- KAuCl4 in P21/c, no. 14, electrons as charge carriers: HSE06+SOC Seebeck coefficient at 300 K (doping 1e+21 per cm³) -51 μV/K